Simulation summary

When SnZnCdGeO6 in R3 (+3.6% shear, axes [0001] and [1-100]) is calculated with SevenNet-l3i5 (machine-learned potential), the strain energy per atom is 1.003 meV/atom and the shear stress σs is 0.751 GPa. When a sheet of MoS2 (+4% biaxial strain in its plane) is calculated with REBO (force field), the strain energy per atom is 53.87 meV/atom and the average in-plane stress (tensile positive) is 6.898 N/m.